Computed values

Crystal; System; Theory; Remark; Result
InGaZnO4 in the amorphous state; "O atom (bonded to 1 Ga and 2 Zn; 3.16 Å from the defect) at interstitial H (charge -1; as H on metal; nearest metals Zn at 1.6 Å, Zn at 1.7 Å, Zn at 3.0 Å, Ga at 3.1 Å and Zn at 3.2 Å)"; r²SCAN; "not checked against measurements; a learned potential made the glass; usually not the lowest form at this charge; without the cell's charged background, about 0.2 eV higher per unit of positive charge; with the core hole its sign may differ"; "initial-state ΔBE(O 1s) vs. the O mean in the defect-free film -0.26 eV; O 1s binding energy shift in the initial-state approximation, relative to the same atom without the defect -0.22 eV"
B impurity at the hcp Ru (11-21)[1-100] symmetric tilt GB; interstitial, 2.39 solute atoms/nm²; r²SCAN; -; "smallest distance between an boron atom and any ruthenium atom 1.96 Å; B solute Bader net charge -0.07 e; dilation normal to the GB plane relative to the clean GB 0.15 Å"